Calculations on Y<sub>2</sub>Ni<sub>6</sub>Al<sub>3</sub>Tl (space group C2/m) with LDA yield a computed band gap E<sub>g</sub> of 0.0 eV.